When Y2ZnAl (Fm-3m) is calculated with r2SCAN, the formation energy is -0.43 eV per atom.
We ran r2SCAN on monoclinic Y2V4Al3N3 (C2/c, #15) and found that its formation energy is -1.04 eV per atom.
When tetragonal SrPdZnGe2 (I-4m2, #119) is calculated with r2SCAN, the formation energy is -0.59 eV per atom.
When monoclinic Ba6PtP2 (C2/m, #12) is calculated with r2SCAN+rVV10, the formation energy is -0.88 eV per atom.
We ran r2SCAN+rVV10 on rhombohedral InAlSb2 (R3m, #160) and found that its formation energy is -0.20 eV per atom.
When cubic GdCu4Tl (F-43m, #216) is calculated with r2SCAN, the formation energy is -0.17 eV per atom.
We ran r2SCAN+rVV10 on triclinic CsPO2S (P-1, #2) and found that its formation energy is -1.94 eV per atom.
When CaAuSi (P-6m2) is calculated with r2SCAN, the formation energy is -0.71 eV per atom.